Simulation summary

compound	functional	valence offset (film less substrate) [eV]	conduction offset (film less substrate) [eV]
MgRh₂O₄(100)/Li₃TaO₄(001) heterojunction	r²SCAN+rVV10 with HSE06 band edges	0.898	-2.14